1. single Cl-for-O substitution in a low-density model of amorphous InGaZnO₄ at 5.53 g/cm³, fourfold O site in the pristine host, with Ga at 1.87 Å and In at 2.11, 2.24 and 2.42 Å: hybrid DFT (HSE06) (remark: a learned potential made the glass; not checked against measurements; one site in one model; includes a lasting rearrangement of the glass) transition level below conduction band (+1/-1) -0.52 eV